First-principles data

Ge(111) surface covered with adsorbed chlorine, reaction BH3(g) + Cl* → BH2* + HCl(g) (exchange with a surface group; the two bonds swap partners) at a surface Ge atom, 1.25 nm² slab cell; transition-state theory on HSE06-D3(BJ)//r2SCAN+rVV10 with a ωB97M-V cluster correction (remark: not checked against measurements); base-10 logarithm of the per-site rate (s⁻¹, per free site) of barrier crossing from the gas at 1 Torr and 300 °C -16.5; base-10 logarithm of the per-site rate (s⁻¹, per free site) of barrier crossing from the gas at 1 Torr and 400 °C -13.7; base-10 logarithm of the per-site rate (s⁻¹, per free site) of barrier crossing from the gas at 1 Torr and 500 °C -11.6
H-covered Si(001)-2×1, reaction Ga(CH3)3(g) + H* → Ga(CH3)2* + CH4(g) (exchange with a surface group; the two bonds swap partners) at a surface Ge atom next to Si, 2.36 nm² cell; transition-state theory on HSE06-D3(BJ)//r2SCAN+rVV10 (remark: not checked against measurements); log10 reaction rate (s⁻¹ per free site, from the gas, 1 Torr, 400 °C) -2.1; log10 reaction rate (s⁻¹ per free site, from the gas, 1 Torr, 600 °C) -1.3; log10 reaction rate (s⁻¹ per free site, from the gas, 1 Torr, 800 °C) -0.7; log10 reaction rate (s⁻¹ per free site, from the gas, 1 Torr, 1000 °C) -0.3; log10 surface reaction rate constant (s⁻¹, from the adsorbed state, 400 °C) 5.4; log10 surface reaction rate constant (s⁻¹, from the adsorbed state, 600 °C) 7.0
α-cristobalite SiO2(101) with 4.9 single silanols per nm², reaction O-Co(iPr-amd)* + H2 → O-CoH* + HiPr-amd (co-reactant's ligand exchange; following O-H* + Co(iPr-amd)2 → O-Co(iPr-amd)* + HiPr-amd; the grafted Co is bonded to one O and one OH of the surface; iPr-amd = N,N'-diisopropylacetamidinato), 1.63 nm² cell; transition-state theory on r2SCAN+rVV10 (remark: this method missed its lab check on barriers; the products lie above the transition state; the reference surface isn't in its lowest form; the reference surface relaxed to a lower form); base-10 logarithm of the per-site rate (s⁻¹, per free site) of barrier crossing from the gas at 1 Torr and 100 °C -2.2; base-10 logarithm of the per-site rate (s⁻¹, per free site) of barrier crossing from the gas at 1 Torr and 200 °C -1.0; base-10 logarithm of the per-site rate (s⁻¹, per free site) of barrier crossing from the gas at 1 Torr and 300 °C -0.2; base-10 logarithm of the per-site rate (s⁻¹, per free site) of barrier crossing from the gas at 1 Torr and 400 °C 0.4
Si(111)-(2×2) in the adatom/rest-atom reconstruction, adsorbate-free, etch step PF3(g) → F (on 1 Si) + PF2 (on 1 Si), with the surface's Si-Si and Si-Si parted, and Si-Si formed (PF3 breaking its P-F bond), lateral cell area of 1.54 nm²; transition-state theory on HSE06-D3(BJ)//r2SCAN+rVV10 (remark: not checked against measurements; a lower path may exist); log10 of the rate per empty site in s⁻¹ for gas-phase reactant at 1 Torr crossing the barrier at 25 °C -9.0; log10 of the rate per empty site in s⁻¹ for gas-phase reactant at 1 Torr crossing the barrier at 250 °C -4.4; log10 of the rate per empty site in s⁻¹ for gas-phase reactant at 1 Torr crossing the barrier at 600 °C -1.7; log10 k_ads→TS (s⁻¹) at 25 °C, adsorbed state as reactant -4.8; log10 k_ads→TS (s⁻¹) at 250 °C, adsorbed state as reactant 2.4; log10 k_ads→TS (s⁻¹) at 600 °C, adsorbed state as reactant 6.3
amorphous Si3N4 with 4.3 F and 4.3 NH per nm², etch step (*N)3SiF + CF4(g) → (*N)2SiF2 + *N(CF3) (CF4 breaking the Si-N back bond), at the Si that starts bonded to F at 1.58, N at 1.73, N at 1.77 and N at 1.80 Å, whose 1.73 Å bond breaks, 1.16 nm² cell; transition-state theory on HSE06-D3(BJ)//r2SCAN+rVV10 (remark: r2SCAN+rVV10 missed its lab check on barriers; a lower path may exist; a structure isn't fully relaxed; its edge-sharing tetrahedra may be unusually reactive; its electronic state is in doubt; one patch of a glass that a learned potential made; one site of one small amorphous model; the surface is metastable, as it has a lower form); log10 reaction rate (s⁻¹ per free site, from gas, 1 Torr, 25 °C) -64.3; log10 reaction rate (s⁻¹ per free site, from gas, 1 Torr, 250 °C) -35.7; log10 reaction rate (s⁻¹ per free site, from gas, 1 Torr, 600 °C) -20.3; log10 of the elementary-step rate constant in s⁻¹ from the adsorbed state at T = 25 °C -57.4; log10 of the elementary-step rate constant in s⁻¹ from the adsorbed state at T = 250 °C -27.6
GaN(0001) with a 3:1 OH:H2O termination of the top-layer Ga atoms, reaction O-H* + Si2Cl6 → O-Si(SiCl3)Cl2* + HCl (first ligand exchange; SiCl3 = trichlorosilyl), 1.05 nm² slab cell; transition-state theory on RPBE//r2SCAN+rVV10 (remark: r2SCAN+rVV10 missed its lab check on barriers; the polar slab has an unscreened field); base-10 logarithm of the per-site rate (s⁻¹, per free site) of barrier crossing from the gas at 1 Torr and 100 °C -20.1; base-10 logarithm of the per-site rate (s⁻¹, per free site) of barrier crossing from the gas at 1 Torr and 200 °C -16.0; base-10 logarithm of the per-site rate (s⁻¹, per free site) of barrier crossing from the gas at 1 Torr and 300 °C -13.3; base-10 logarithm of the per-site rate (s⁻¹, per free site) of barrier crossing from the gas at 1 Torr and 400 °C -11.3
4H-polytype SiC(0001) carrying one OH on every surface Si atom, reaction O-H* + InMe3 → O-InMe2* + CH4 (first ligand exchange), periodic cell with a 0.98 nm² cross section; transition-state theory on r2SCAN+rVV10 (remark: this method missed its lab check on barriers; on the hexagonally stacked one of this polytype's two terraces); log10 reaction rate (s⁻¹ per free site, from the gas, 1 Torr, 100 °C) 2.1; log10 reaction rate (s⁻¹ per free site, from the gas, 1 Torr, 200 °C) 1.6; log10 reaction rate (s⁻¹ per free site, from the gas, 1 Torr, 300 °C) 1.2; log10 reaction rate (s⁻¹ per free site, from the gas, 1 Torr, 400 °C) 1.0; log10 surface reaction rate constant (s⁻¹, from the adsorbed state, 100 °C) 6.7; log10 surface reaction rate constant (s⁻¹, from the adsorbed state, 200 °C) 7.9
bare α-Al2O3(0001), etch step CF4(g) → CF2 (on 1 O) + 2 F (each on 1 Al), with the surface's O-Al formed, and O-Al parted (CF4 breaking its C-F bond), 1.37 nm² cell; transition-state theory on RPBE//r2SCAN+rVV10 (remark: not checked against measurements); log10 of the rate per empty site in s⁻¹ for gas-phase reactant at 1 Torr crossing the barrier at 25 °C -30.3; log10 of the rate per empty site in s⁻¹ for gas-phase reactant at 1 Torr crossing the barrier at 250 °C -16.4; log10 of the rate per empty site in s⁻¹ for gas-phase reactant at 1 Torr crossing the barrier at 600 °C -8.8
fivefold site of ScF3(100), ligand transfer F* + SiCl3(CH3) → Cl* + SiFCl2(CH3), which hands Cl to a top Sc atom (originally bonded to 5 F), lateral cell area of 1.62 nm²; transition-state theory on r2SCAN+rVV10 (remark: this method missed its lab check on barriers; the barrier may be largely the molecule's release from another site); log10 of the rate per empty site in s⁻¹ for gas-phase reactant at 1 Torr crossing the barrier at 250 °C 4.4; log10 of the rate per empty site in s⁻¹ for gas-phase reactant at 1 Torr crossing the barrier at 350 °C 3.7; log10 k_ads→TS (s⁻¹) at 150 °C, adsorbed state as reactant 8.4; log10 k_ads→TS (s⁻¹) at 250 °C, adsorbed state as reactant 9.1; log10 k_ads→TS (s⁻¹) at 350 °C, adsorbed state as reactant 9.5
AlN(10-10), with one OH on each top Al and one H on each top N, reaction O-H* + Si2Cl6 → O-Si(SiCl3)Cl2* + HCl (first ligand exchange; SiCl3 = trichlorosilyl), 0.93 nm² cell; transition-state theory on ωB97M-V//r2SCAN+rVV10 (remark: r2SCAN+rVV10 missed its lab check on barriers; a barrierless path may exist; a lower path may exist); base-10 logarithm of the per-site rate (s⁻¹, per free site) of barrier crossing from the gas at 1 Torr and 100 °C 2.7; base-10 logarithm of the per-site rate (s⁻¹, per free site) of barrier crossing from the gas at 1 Torr and 200 °C 2.0; base-10 logarithm of the per-site rate (s⁻¹, per free site) of barrier crossing from the gas at 1 Torr and 300 °C 1.5; base-10 logarithm of the per-site rate (s⁻¹, per free site) of barrier crossing from the gas at 1 Torr and 400 °C 1.2; log10 k_ads→TS (k in s⁻¹) at 100 °C 5.8; log10 k_ads→TS (k in s⁻¹) at 200 °C 7.1
bare wurtzite ZnO(10-10), etch step NF3(g) → F (on 1 Zn) + F (on 2 Zn) + NF (on 1 O), with the surface's Zn-O formed, and Zn-O parted (NF3 breaking its N-F bond), 1.34 nm² cell; transition-state theory on RPBE//r2SCAN+rVV10 (remark: not checked against measurements; a lower path may exist); log10 reaction rate (s⁻¹ per free site, from gas, 1 Torr, 25 °C) -8.4; log10 reaction rate (s⁻¹ per free site, from gas, 1 Torr, 250 °C) -3.9; log10 reaction rate (s⁻¹ per free site, from gas, 1 Torr, 600 °C) -1.3
TiN(111) surface with every next-layer N site occupied by NH, reaction N-TiBr3* + NH3 → N-TiBr2(NH2)* + HBr (co-reactant's ligand exchange; following N-H* + TiBr4 → N-TiBr3* + HBr; the grafted Ti is bonded to one N and two NH of the surface), 0.93 nm² slab cell; transition-state theory on RPBE//r2SCAN+rVV10 (remark: r2SCAN+rVV10 missed its lab check on barriers; a higher saddle may lie on the way; a lower path may exist); base-10 logarithm of the per-site rate (s⁻¹, per free site) of barrier crossing from the gas at 1 Torr and 100 °C -14.0; base-10 logarithm of the per-site rate (s⁻¹, per free site) of barrier crossing from the gas at 1 Torr and 200 °C -10.5; base-10 logarithm of the per-site rate (s⁻¹, per free site) of barrier crossing from the gas at 1 Torr and 300 °C -8.2; base-10 logarithm of the per-site rate (s⁻¹, per free site) of barrier crossing from the gas at 1 Torr and 400 °C -6.5; log10 k_ads→TS (k in s⁻¹) at 100 °C -7.4; log10 k_ads→TS (k in s⁻¹) at 200 °C -3.2
bare α-MoO3(010), ligand transfer O* + CH3COCl → O-CO(CH3)* + Cl*, which hands Cl to a top Mo atom (originally bonded to 6 O), 1.29 nm² cell; transition-state theory on r2SCAN+rVV10 (remark: not checked against measurements; the slab may be too thin); log10 of the rate per empty site in s⁻¹ for gas-phase reactant at 1 Torr crossing the barrier at 150 °C -10.6; log10 of the rate per empty site in s⁻¹ for gas-phase reactant at 1 Torr crossing the barrier at 250 °C -8.4; log10 of the rate per empty site in s⁻¹ for gas-phase reactant at 1 Torr crossing the barrier at 350 °C -6.9; log10 k_ads→TS (s⁻¹) at 150 °C, adsorbed state as reactant -3.1; log10 k_ads→TS (s⁻¹) at 250 °C, adsorbed state as reactant -0.2; log10 k_ads→TS (s⁻¹) at 350 °C, adsorbed state as reactant 1.8
adsorbate-free Ni(100), etch step CH3Cl(g) → CH3 (on 2 Ni) + Cl (on 4 Ni) (CH3Cl breaking its C-Cl bond), lateral cell area of 0.96 nm²; transition-state theory on RPBE//r2SCAN+rVV10 (remark: not checked against measurements); log10 of the rate per empty site in s⁻¹ for gas-phase reactant at 1 Torr crossing the barrier at 600 °C 0.3
GaP(110), otherwise clean, reaction AsH3(g) + Cl* → AsH2* + HCl(g) (exchange with a surface group; the molecule's H atom bonds to the surface group's Cl atom, and the rest of the molecule stays on the surface) at a surface Ga atom, next to one H-capped P atom, supercell area 1.25 nm²; transition-state theory on HSE06-D3(BJ)//r2SCAN+rVV10 (remark: not checked against measurements; the barrier may be largely the molecule's release from another site; the products lie above the transition state); log10 reaction rate (s⁻¹ per free site, from the gas, 1 Torr, 400 °C) -0.1; log10 reaction rate (s⁻¹ per free site, from the gas, 1 Torr, 550 °C) 0.4; log10 reaction rate (s⁻¹ per free site, from the gas, 1 Torr, 700 °C) 0.8; log10 surface reaction rate constant (s⁻¹, from the adsorbed state, 400 °C) 2.4; log10 surface reaction rate constant (s⁻¹, from the adsorbed state, 550 °C) 4.4; log10 surface reaction rate constant (s⁻¹, from the adsorbed state, 700 °C) 5.7
hydroxylated bixbyite In2O3(111), with 3.4 bridging OH per nm², reaction O-Sn(OMe)3* + H2O → O-Sn(OH)(OMe)2* + MeOH (co-reactant's ligand exchange; following O-H* + Sn(OMe)4 → O-Sn(OMe)3* + MeOH; the grafted Sn is bonded to two O of the surface), 1.78 nm² cell; transition-state theory on HSE06-D3(BJ)//r2SCAN+rVV10 (remark: r2SCAN+rVV10 missed its lab check on barriers; the barrier may be largely the molecule's release from another site; the products lie above the transition state); base-10 logarithm of the per-site rate (s⁻¹, per free site) of barrier crossing from the gas at 1 Torr and 300 °C 2.8; base-10 logarithm of the per-site rate (s⁻¹, per free site) of barrier crossing from the gas at 1 Torr and 400 °C 2.6; log10 k_ads→TS (k in s⁻¹) at 100 °C -0.9; log10 k_ads→TS (k in s⁻¹) at 200 °C 1.9; log10 k_ads→TS (k in s⁻¹) at 300 °C 3.7; log10 k_ads→TS (k in s⁻¹) at 400 °C 4.9
bare monoclinic HfO2(001), etch step SF6(g) → 2 F (each on 2 Hf) + SF4 (on 1 O), with the surface's O-Hf formed, and Hf-O parted (SF6 breaking its S-F bond), 1.06 nm² cell; transition-state theory on r2SCAN+rVV10 (remark: not checked against measurements; the surface is metastable, as it has a lower form); log10 of the rate per empty site in s⁻¹ for gas-phase reactant at 1 Torr crossing the barrier at 25 °C -7.3; log10 of the rate per empty site in s⁻¹ for gas-phase reactant at 1 Torr crossing the barrier at 250 °C -2.7; log10 of the rate per empty site in s⁻¹ for gas-phase reactant at 1 Torr crossing the barrier at 600 °C 0.1; log10 k_ads→TS (s⁻¹) at 25 °C, adsorbed state as reactant -3.6; log10 k_ads→TS (s⁻¹) at 250 °C, adsorbed state as reactant 3.9; log10 k_ads→TS (s⁻¹) at 600 °C, adsorbed state as reactant 8.0
otherwise hydrogen-terminated diamond(111), reaction B(CH3)3(g) → B(CH3)2* + CH3* (dissociative adsorption) at two neighbouring top atoms (bare C and bare C), 0.88 nm² slab cell; transition-state theory on HSE06-D3(BJ)//r2SCAN+rVV10 (remark: r2SCAN+rVV10 missed its lab check on barriers; a spin crossing wasn't calculated; a structure isn't fully relaxed; its electronic state is in doubt); base-10 logarithm of the per-site rate (s⁻¹, per free site) of barrier crossing from the gas at 1 Torr and 700 °C -1.2; base-10 logarithm of the per-site rate (s⁻¹, per free site) of barrier crossing from the gas at 1 Torr and 900 °C -1.0; base-10 logarithm of the per-site rate (s⁻¹, per free site) of barrier crossing from the gas at 1 Torr and 1100 °C -1.0
otherwise bare AlSb(110), reaction PH3(g) + CH3* → PH2* + CH4(g) (exchange with a surface group; the molecule's H atom bonds to the surface group's C atom, and the rest of the molecule stays on the surface) at a surface Al atom, Sb-H at a neighbouring site, 1.61 nm² periodic surface cell; transition-state theory on HSE06-D3(BJ)//r2SCAN+rVV10 (remark: not checked against measurements; the barrier may be largely the molecule's release from another site); base-10 logarithm of the per-site rate (s⁻¹, per free site) of barrier crossing from the gas at 1 Torr and 400 °C 0.9; base-10 logarithm of the per-site rate (s⁻¹, per free site) of barrier crossing from the gas at 1 Torr and 550 °C 1.1; base-10 logarithm of the per-site rate (s⁻¹, per free site) of barrier crossing from the gas at 1 Torr and 700 °C 1.3; log10 k_ads→TS (k in s⁻¹) at 400 °C 2.4; log10 k_ads→TS (k in s⁻¹) at 550 °C 4.1; log10 k_ads→TS (k in s⁻¹) at 700 °C 5.3
hydroxylated β-Ga2O3(010), with 5.8 terminal OH and 5.8 bridging OH per nm², reaction OH* + N2H4 → NHNH2* + H2O (surface group's replacement), 1.37 nm² cell; transition-state theory on rev-vdW-DF2//r2SCAN+rVV10 (remark: not checked against measurements; the barrier may be largely the molecule's release from another site; the products lie above the transition state); base-10 logarithm of the per-site rate (s⁻¹, per free site) of barrier crossing from the gas at 1 Torr and 300 °C 3.2; base-10 logarithm of the per-site rate (s⁻¹, per free site) of barrier crossing from the gas at 1 Torr and 400 °C 2.9; log10 k_ads→TS (k in s⁻¹) at 100 °C -0.4; log10 k_ads→TS (k in s⁻¹) at 200 °C 2.4; log10 k_ads→TS (k in s⁻¹) at 300 °C 4.2; log10 k_ads→TS (k in s⁻¹) at 400 °C 5.4
otherwise clean InN(10-10), reaction H2(g) + CH3* → H* + CH4(g) (exchange with a surface group; the molecule's H atom bonds to the surface group's C atom, and the rest of the molecule stays on the surface) at a surface In atom, a neighbouring N bears H, 1.61 nm² cell; transition-state theory on RPBE//r2SCAN+rVV10 (remark: not checked against measurements); base-10 logarithm of the per-site rate (s⁻¹, per free site) of barrier crossing from the gas at 1 Torr and 400 °C -6.1; base-10 logarithm of the per-site rate (s⁻¹, per free site) of barrier crossing from the gas at 1 Torr and 550 °C -4.4; base-10 logarithm of the per-site rate (s⁻¹, per free site) of barrier crossing from the gas at 1 Torr and 700 °C -3.2
bare monoclinic WO3(001), etch step Cl2(g) → Cl (on 1 O) + Cl (on 1 W) (Cl2 breaking its Cl-Cl bond), 1.08 nm² cell; transition-state theory on rev-vdW-DF2//r2SCAN+rVV10 (remark: not checked against measurements); log10 of the rate per empty site in s⁻¹ for gas-phase reactant at 1 Torr crossing the barrier at 25 °C -14.0; log10 of the rate per empty site in s⁻¹ for gas-phase reactant at 1 Torr crossing the barrier at 250 °C -7.3; log10 of the rate per empty site in s⁻¹ for gas-phase reactant at 1 Torr crossing the barrier at 600 °C -3.7; log10 k_ads→TS (s⁻¹) at 25 °C, adsorbed state as reactant -10.1; log10 k_ads→TS (s⁻¹) at 250 °C, adsorbed state as reactant -0.8; log10 k_ads→TS (s⁻¹) at 600 °C, adsorbed state as reactant 4.1
clean GaAs (110), reaction H2O(g) → OH* + H* (dissociative adsorption; OH goes to the Ga atom and H to the As atom) at two bonded surface atoms (bare Ga and bare As), 1.35 nm² slab cell; transition-state theory on r2SCAN+rVV10 (remark: this method missed its lab check on barriers); base-10 logarithm of the per-site rate (s⁻¹, per free site) of barrier crossing from the gas at 1 Torr and 400 °C -1.1; base-10 logarithm of the per-site rate (s⁻¹, per free site) of barrier crossing from the gas at 1 Torr and 550 °C -0.4; base-10 logarithm of the per-site rate (s⁻¹, per free site) of barrier crossing from the gas at 1 Torr and 700 °C 0.1; log10 k_ads→TS (k in s⁻¹) at 400 °C 2.7; log10 k_ads→TS (k in s⁻¹) at 550 °C 4.6; log10 k_ads→TS (k in s⁻¹) at 700 °C 5.9
bare In0.5Ga0.5As(110), etch step CHF3(g) → CHF2 (on 1 As) + F (on 1 Ga) (CHF3 breaking its C-F bond), 1.46 nm² cell; transition-state theory on RPBE//r2SCAN+rVV10 (remark: not checked against measurements; the alloy is an ordered stand-in); log10 reaction rate (s⁻¹ per free site, from gas, 1 Torr, 25 °C) -25.5; log10 reaction rate (s⁻¹ per free site, from gas, 1 Torr, 250 °C) -13.8; log10 reaction rate (s⁻¹ per free site, from gas, 1 Torr, 600 °C) -7.4